DFT results

[ωB97M-V/SMD//B3LYP-D4] aqueous-phase reaction between H2O2 and In(OH)2(NH2)(H2O) forming In(OH)2(ONH2)(H2O) and H2O, undissociated molecules at 1 mol/L in pure water, no explicit solvent (remark: checked against only a few measurements): Gibbs energy of reaction at 25 °C = -70.1 kJ/mol, electronic energy of reaction = -92.9 kJ/mol
[PBE0-D3(BJ)/SMD//B3LYP-D4] aqueous reaction HF + H11N5Si3 (SMILES N[Si]1(N)N[SiH2]N[SiH2]N1) → SiF(NH2)2(NHSiH2NHSiH2NH2), undissociated molecules at 1 mol/L in pure water, no explicit solvent (remark: checked against only a few measurements; the continuum hydrates HF too weakly): Gibbs energy of reaction at 25 °C = -67.0 kJ/mol